DFT results

r2SCAN gives a H-on-As substitution (HAs) in Ga7AlAs8 in F-43m, #216 (an ordered alloy, on the 16e site with 4 Ga neighbours at a mean 2.46 Å) a QTAIM charge of the H atom with the defect in the +2 charge state of -0.42 e, a QTAIM charge of the H atom with the defect in the 0 charge state of -0.40 e and a QTAIM charge of the H atom with the defect in the -2 charge state of -0.40 e.